According to HSE06-D3(BJ)//r²SCAN+rVV10 with a CCSD(T) cluster correction, the etch step (*O)2SiF2 + H2O(g) → (*O)SiF2(OH) + *OH (H2O breaking the Si-O back bond; once the site has reacted with 1 HF) on α-cristobalite SiO2(101) with 4.9 NH2 per 100 Å² (periodic slab with a lateral area of 1.63 nm²) (remark: r2SCAN+rVV10 missed its lab check on barriers; the surface is metastable, as it has a lower form) has an activation barrier (from the adsorbed state) of 1.53 eV, a transition-state energy (relative to the separated reactants) of 1.10 eV and a reverse barrier of 0.94 eV.